Computed values

zinc-blende GaAs (F-43m) by PBE0@PBE => computed band-gap energy 1.90 eV; vs experimental value: band gap = 1.43 eV (bulk)
tetragonal TiAl3 (P4/mmm, No. 123) by GGA-PBE => cell volume per atom 16.5 Å³ per atom